First-principles data

Within LDA on r2SCAN+rVV10 geometries, Pb in place of Ba at the 180° domain wall on (100) in tetragonal BaTiO3 (with a and b clamped to SrTiO3, charge 0, defect at (0, 0, 0) of the non-polar parent's cell, one defect per 65 Å² of wall, wall moving held flat) (remark: not checked against measurements; may not be converged with the cell's length) is found to have a domain-wall motion barrier without the defect, for the same wall area of 0.378 eV.
Within HISS, an interstitial Ru atom (Ru_i) in 4H-carborundum (N↑ − N↓ equivalent to 0 μB at q = +2 and 1 μB at q = +1) (remark: from an extrapolated curve; such barriers missed their lab check, and real ones can be far lower) is found to have a classical activation energy for electron capture at charge +2, from the CC diagram of 0.77 eV.
Ag/Ir(111) (single adatom, B step, triangular microfacet) was studied in r2SCAN+rVV10 (remark: this method missed its lab check on metal adatoms; the program warned about an electronic state), where its step-foot adsorption energy, E_ads = E(slab+atom) − E(slab) − E(atom) equals -3.520 eV.
An In atom (with a share of the trapped electrons; neighbours O at 2.09, 2.21, 2.30 and 2.38 Å; nearest metal In at 3.06 Å; 1.84 Å from the defect) at an O vacancy with one H 2.8 Å away (charge -1; as H on metal; the missing O was bonded to 4 In; the metals nearest to the vacant site are In at 1.8 Å, In at 2.1 Å, In at 2.1 Å, In at 2.6 Å and In at 3.7 Å) in amorphous In2O3 was studied in r2SCAN ΔSCF (remark: not checked against measurements; a learned potential made the glass; it may ionize in a larger cell; metals trap two of the electrons, and in HSE06 such forms are almost never as stable as charge +1; without the cell's charged background, about 0.2 eV higher per unit of positive charge), where its In 3d chemical shift in binding energy, referenced to the average of all In sites in the defect-free film equals -0.38 eV.
a single In adatom on a bare TiO2 anatase (101) slab was studied in PBEsol (remark: the same calculation in r2SCAN+rVV10 missed its lab check on metal adatoms), where its E_ads (vs. isolated atom, negative = bound) equals -2.549 eV.
B interstitial at the 60° 1/2⟨110⟩ dislocation in Pt (platinum) (Fm-3m, #225) (Burgers vector b = 1/2⟨110⟩, ξ = ⟨110⟩, glide on (111), linear defect density of 1 per 8.3 Å) was studied in RPBE on PBEsol geometries (remark: the same calculation in r2SCAN missed its lab check in other metals), where its defect–dislocation interaction energy, with attraction counted as positive equals 0.70 eV.
the reaction AlH3(N(CH3)3)* → AlH2(N(CH3)3)* + H* on Al-terminated Al3Ta(110) precovered with 5.7 I per nm² (surface cell area 1.4 nm²) was studied in r2SCAN+rVV10//rev-vdW-DF2 (remark: the same calculation in rev-vdW-DF2 missed its lab check on clean surfaces' barriers; the layer rearranges into a higher form than its reference, and a lower one may exist; it binds differently on the clean surface; the clean surface's value is doubtful), where its ΔE_a,app (covered − clean), with gas-phase reference states equals 0.34 eV.
the splitting of surface-bound Al(CH3)2Cl into surface-bound Al(CH3)2 and Cl on the Al/Rh-terminated (110) face of RhAl already carrying 3.0 CH2CHCH2 adsorbates per square nanometer (surface cell area 1.01 nm²) was studied in harmonic transition-state theory on r2SCAN+rVV10//rev-vdW-DF2 (remark: the same calculation in rev-vdW-DF2 missed its lab check on clean surfaces' barriers; may be too fast, as any rise to the separated fragments isn't counted), where its log10 of the rate constant of the forward reaction in s⁻¹ at 200 °C equals 6.1, its log10 of the rate constant of the forward reaction in s⁻¹ at 300 °C equals 7.2, its log10 of the rate constant of the forward reaction in s⁻¹ at 400 °C equals 8.1 and its log10(reaction probability per collision from the gas) at 300 °C, site blocking by the layer ignored equals 0.0.
Ir on Si's site at the 90° Shockley partial in Si (Fd-3m) (Burgers vector 1/6⟨112⟩, line along ⟨110⟩, glide plane (111), core structure: glide set, with the single-period reconstruction, one defect per 15.4 Å of line) was studied in HSE06 on r2SCAN geometries (remark: the same calculation in r2SCAN missed its lab check), where its E_b to the dislocation (E_b > 0 attractive), E_F at midgap, q_core = -1, q_bulk = +1 equals 1.22 eV, its binding energy to the dislocation in charge state +1 (positive = attractive) equals 0.52 eV, its binding energy to the dislocation in charge state 0 (positive = attractive) equals 1.05 eV and its binding energy to the dislocation in charge state -1 (positive = attractive) equals 1.60 eV.
Within HSE06, Rh replacing Zr (RhZr) in zircon-type ZrSiO4 (remark: less sure for a partly filled d or f shell; the host's gap may be too narrow) is found to have a (0/+) defect level above the top of the valence band of 0.56 eV, a (0/+) defect level below the bottom of the conduction band of 5.90 eV, a (-/0) defect level above the top of the valence band of 1.69 eV, a (-/0) defect level below the bottom of the conduction band of 4.77 eV, a (2-/-) defect level above the top of the valence band of 4.10 eV and a (2-/-) defect level below the bottom of the conduction band of 2.36 eV.
Within HSE06 ΔSCF on r2SCAN geometries, an In atom (with a share of the trapped electrons; neighbours O at 2.11, 2.22, 2.31 and 2.45 Å; nearest metal Ga at 2.69 Å; 3.39 Å from the defect) at interstitial H (charge -1; as a hydroxyl; nearest metals Ga at 2.4 Å, Ga at 2.5 Å, Ga at 2.7 Å, Ga at 2.8 Å and In at 3.2 Å) in indium gallium oxide (amorphous, 1 In per 2 Ga) (remark: not checked against measurements; a learned potential made the glass; it may ionize in a larger cell; metals trap two of the electrons, and in HSE06 such forms are almost never as stable as charge +1; without the cell's charged background, about 0.2 eV higher per unit of positive charge) is found to have an In 3d chemical shift in binding energy, referenced to the average of all In sites in the defect-free film of -0.90 eV.
Within HSE06 ΔSCF on r2SCAN+rVV10 geometries, a C atom (in a molecule with no bond to the surface; bonded to H, N and C; one of 2 alike) of intact adsorbed pyrrole on amorphous HfO2 with 6.7 OH groups/nm² (adsorbed at a surface density of 0.84 × 10¹⁴ per cm²) (remark: its lab check passed, but had no case like this; one small patch, and a learned potential made the glass) is found to have a BE(C 1s) relative to E_vac of the surface prior to adsorption (single-line experimental calibration) of 289.97 eV.
Within DD-RSH-CAM + a hydrogenic model with r2SCAN's band mass, Ge on Al's site in GaAl3P4 (P-43m) (an ordered alloy) (remark: this method missed its lab check) is found to have a (0/+) defect level above the top of the valence band of 2.31 eV and a (0/+) defect level below the bottom of the conduction band of 0.15 eV.
The C–Cd complex (CP–CdIn) in ZB indium monophosphide (charge -1, spin 1/2, about C3v symmetry, nucleus: In with 4 P at 2.56 to 2.57 Å, 6.24 Å from the atom with the most spin, mean of 3 alike) was studied in HSE06 (remark: rough, as it's sensitive to the k-mesh; the isotropic part lacks core polarization), where its ¹¹⁵In isotropic hyperfine constant equals 5.03 MHz and its b(¹¹⁵In) (A∥ = a + 2b) equals 2.76 MHz.
Within ωB97M-V/SMD//B3LYP-D4, the reaction in which H2O2 in water oxidizes the silicon–germanium bond of the SiGe model cluster SiH2(GeH3)-GeH3 (etchant 1 mol/L, concerted oxidation, no added explicit water molecules) (remark: this method missed its lab check) is found to have a ΔE_elec of the reactant complex vs. separated reactants of -14.3 kJ/mol, an electronic energy of the transition state relative to the separated reactants (Si-O forms, Ge-O forms, Si-Ge breaks and O-O breaks) of 117.9 kJ/mol and an electronic energy of the exit-channel complex relative to the separated-reactant asymptote of -448.1 kJ/mol.
monoclinic (P21/c) ZrO2 with Ca on 6.25% of the cation sites and compensating vacancies on 3.12% of the O sites (clamped to the polar phase's (001) plane at 0% biaxial strain, in its own lowest orientation, one quasi-random Zr30Ca2O62 cell) was studied in r²SCAN (remark: not checked against measurements), where its ε_r^S (static, mean) equals 19.5, its static ε^S_33 in the film frame, long axis along the normal and twofold axis in the plane equals 16.8, its average high-frequency dielectric constant ε_∞ equals 4.72, its smallest principal component of the clamped static dielectric tensor equals 16.6, its intermediate principal component of the static permittivity tensor (clamped) equals 20.7 and its largest principal static dielectric constant at fixed strain equals 21.1.
Within optB86b-vdW on r2SCAN geometries, Ge replacing Al (GeAl) in NbAl3 (niobium trialuminide) (I4/mmm, #139) (lowest-energy inequivalent site) (remark: not checked against measurements) is found to have a heat of solution of germanium (references: bulk Ge and bulk Al) of 0.39 eV.
Within PBEsol, the band of the skeletal bend at N bonded to two C, Ge and Hf (mixed with the Ge-N stretch of N bonded to two C, Ge and Hf; skeletal bend at Hf bonded to two Ge and three N; the 2nd highest in wavenumber of 3 such; 3 modes per cell) at the reacting site after the step Hf(NEtMe)4 → Hf(NEtMe)3* + NEtMe* on p(2×2) buckled-dimer reconstruction of clean Ge(100) (cell area 1.3 nm²) (remark: another conformer than in r2SCAN+rVV10; the product may have lower forms) is found to have an ω_harm (intensity-weighted mean) of 442 cm⁻¹.
Within transition-state theory on r2SCAN+rVV10, the reaction O-AlMe(OiPr)* + N2O → O-Al(OMe)(OiPr)* + N2 (oxidant's insertion; following O-H* + AlMe2(OiPr) → O-AlMe(OiPr)* + CH4; the grafted Al is bonded to one O and one OH of the surface) on hydroxylated α-Al2O3 (0001) with a bridging OH density of 15.3 nm⁻² (1.37 nm² supercell) (remark: not checked against measurements) is found to have a log10 of the rate constant (s⁻¹) for reaction from the adsorbed state at 300 °C of -0.6 and a log10 of the rate constant (s⁻¹) for reaction from the adsorbed state at 400 °C of 1.2.
Within HSE06, the As–Sc complex (AsN–ScGa) in wurtzite gallium mononitride (P63mc, #186) (charge +2, spin 1, about Cs symmetry, nucleus: Sc with 4 N at 2.04 to 2.26 Å, 1 As at 2.52 Å and 3 Ga at 2.73 Å, part of the defect, 2.52 Å from the atom with the most spin) (remark: not checked against measurements) is found to have an e²qQ/h of ⁴⁵Sc of -17.8 MHz and a η_Q of 0.22.
a free-standing (100) film of 6 cation layers cut from polar orthorhombic (Pca21) HfO2 (polar axis c, 1×2 cell, bare, doped with 2 Lu for Hf and 1 O vacancy per 51 Å² cell, dopants in the outermost cation layer) was studied in PBEsol on r2SCAN+rVV10 geometries (remark: not checked against measurements; the doped film is only metastable), where its Lu solution energy with bixbyite Lu2O3 as source and monoclinic HfO2 as sink equals 0.149 eV per Lu and its change in vacuum-level offset upon doping (face nearer the dopants minus far face) equals -0.69 eV.
the gas-phase oxidative addition RhCp + HF → RhHCpF was studied in ωB97M-V//ωB97X-D3(BJ) (remark: this method missed its lab check on activation energies), where its activation enthalpy at 298 K relative to the separated reactants on the singlet surface equals 30.7 kJ/mol.
Re_4 cluster on α-cristobalite SiO2(101) with 4.9 single silanols per nm² (minimum-energy configuration found, non-reacted with the surface) was studied in PBEsol (remark: the same calculation in r2SCAN+rVV10 missed its lab check; may include a change of the surface itself; rests on an intact structure that is metastable against reacting with the surface; a cluster reacted with the surface in this method; the flat form isn't level), where its binding energy per atom relative to isolated adatoms (positive = bound) equals 4.04 eV, its adatom detachment energy (one atom, final state an isolated adatom) equals 6.24 eV, its formation energy per atom with respect to bulk metal equals 4.39 eV, its E_b/n relative to isolated gas-phase atoms (positive = bound) equals 4.40 eV and its dissociation energy into adsorbed 2-atom and 2-atom clusters equals 5.39 eV.
A Mo-vacancy complex (MoAu–VAu) in face-centered cubic gold (in the energetically most favorable arrangement on its migration route) was studied in r²SCAN (remark: the same calculation in PBEsol missed its lab check), where its relaxation volume equals -7.6 Å³.